Ta6NbRh (space group Amm2) by DFT (r2SCAN) => permittivity at 633 nm (ε1) -7.0, permittivity at 633 nm (ε2) 25
hexagonal molybdenum phosphide (Mo12P7) (space group P-6) by DFT (r2SCAN) => permittivity at 633 nm (ε1) 0.55, permittivity at 633 nm (ε2) 29
orthorhombic Ca2Pd2Sn intermetallic (space group Fdd2) by DFT (r2SCAN) => permittivity at 633 nm (ε1) -7.0, permittivity at 633 nm (ε2) 15
Sr3Cu4Sn4 (space group Immm) by DFT (r2SCAN) => permittivity at 633 nm (ε1) -0.90, permittivity at 633 nm (ε2) 11
tetragonal Ca2Ag4Zn3In intermetallic (space group P-4m2) by DFT (r2SCAN) => permittivity at 633 nm (ε1) -19, permittivity at 633 nm (ε2) 8.1
orthorhombic Ca2Cu5Au5 intermetallic (space group Pmmm) by DFT (r2SCAN) => permittivity at 633 nm (ε1) -9.9, permittivity at 633 nm (ε2) 10
orthorhombic BaSr5Ag6 intermetallic (space group Cmmm) by DFT (r2SCAN) => permittivity at 633 nm (ε1) 1.4, permittivity at 633 nm (ε2) 7.8
monoclinic Ni2TaTe2Se (space group P2_1/m) by r2SCAN+rVV10 => permittivity at 633 nm (ε1) 9.8, permittivity at 633 nm (ε2) 13
tetragonal palladium zinc antimonide (Pd9Zn2Sb) (space group P4/mmm) by DFT (r2SCAN) => permittivity at 633 nm (ε1) -9.8, permittivity at 633 nm (ε2) 25
monoclinic Mg8NiAu2 intermetallic (space group C2/m) by DFT (r2SCAN) => permittivity at 633 nm (ε1) -19, permittivity at 633 nm (ε2) 23
tetragonal Ba4AuIn2 intermetallic (space group I4/mmm) by DFT (r2SCAN) => permittivity at 633 nm (ε1) -4.9, permittivity at 633 nm (ε2) 10
tetragonal yttrium indium oxide (Y4In2O) (space group I4/mmm) by DFT (r2SCAN) => permittivity at 633 nm (ε1) -2.1, permittivity at 633 nm (ε2) 14
cubic nickel copper antimonide (Ni2CuSb) (space group Fm-3m) by DFT (r2SCAN) => permittivity at 633 nm (ε1) 3.5, permittivity at 633 nm (ε2) 5.9
ScIr5P (space group P4/mmm) by DFT (r2SCAN) => permittivity at 633 nm (ε1) 1.9, permittivity at 633 nm (ε2) 21
Ti4Ir5Cu (space group P4/mmm) by DFT (r2SCAN) => permittivity at 633 nm (ε1) 15, permittivity at 633 nm (ε2) 22
orthorhombic iridium cobalt silicide (Ir2CoSi) (space group Cmcm) by DFT (r2SCAN) => permittivity at 633 nm (ε1) 3.4, permittivity at 633 nm (ε2) 21
CaPd2P (space group Pnma) by DFT (r2SCAN) => permittivity at 633 nm (ε1) 5.8, permittivity at 633 nm (ε2) 15
PdZnAl (space group I4mm) by DFT (r2SCAN) => permittivity at 633 nm (ε1) -6.3, permittivity at 633 nm (ε2) 16
tetragonal barium lanthanum manganese selenide (BaLaMn2Se5) (space group P4/mmm) by r2SCAN+rVV10 => permittivity at 633 nm (ε1) 8.6, permittivity at 633 nm (ε2) 2.2
tetragonal barium niobium oxide (Ba4Nb4O11) (space group P4/mmm) by DFT (r2SCAN) => permittivity at 633 nm (ε1) -1.6, permittivity at 633 nm (ε2) 1.6
tetragonal yttrium scandium indium carbide (YSc2InC) (space group P4/mmm) by DFT (r2SCAN) => permittivity at 633 nm (ε1) 15, permittivity at 633 nm (ε2) 15
ScTa6C3S6 (space group C2/m) by DFT (r2SCAN) => permittivity at 633 nm (ε1) 4.9, permittivity at 633 nm (ε2) 7.2
orthorhombic Pd5Pt2Al intermetallic (space group Pbam) by DFT (r2SCAN) => permittivity at 633 nm (ε1) -16, permittivity at 633 nm (ε2) 21
Y3Pd5Ag (space group P63/mcm) by DFT (r2SCAN) => permittivity at 633 nm (ε1) -0.77, permittivity at 633 nm (ε2) 8.8
tetragonal barium titanium rhodium phosphide (BaTiRhP2) (space group I-4m2) by DFT (r2SCAN) => permittivity at 633 nm (ε1) 7.4, permittivity at 633 nm (ε2) 6.9
orthorhombic Sc5Rh6In intermetallic (space group Cmmm) by DFT (r2SCAN) => permittivity at 633 nm (ε1) -4.3, permittivity at 633 nm (ε2) 12
ScAl2Ge2 (space group P-3m1) by DFT (r2SCAN) => permittivity at 633 nm (ε1) 6.9, permittivity at 633 nm (ε2) 20
orthorhombic LaPdSn3 intermetallic (space group Pmn2_1) by DFT (r2SCAN) => permittivity at 633 nm (ε1) -0.78, permittivity at 633 nm (ε2) 30
orthorhombic Ba2Zn3Ga intermetallic (space group Fmmm) by DFT (r2SCAN) => permittivity at 633 nm (ε1) -7.6, permittivity at 633 nm (ε2) 7.4
tetragonal Zr4AgIn3 intermetallic (space group I4/mmm) by DFT (r2SCAN) => permittivity at 633 nm (ε1) 1.6, permittivity at 633 nm (ε2) 13
orthorhombic Ru3PtGa4 intermetallic (space group Pmmm) by DFT (r2SCAN) => permittivity at 633 nm (ε1) 6.2, permittivity at 633 nm (ε2) 13
orthorhombic samarium cobalt germanide (SmCoGe2) (space group Cmcm) by DFT (r2SCAN) => permittivity at 633 nm (ε1) 2.9, permittivity at 633 nm (ε2) 12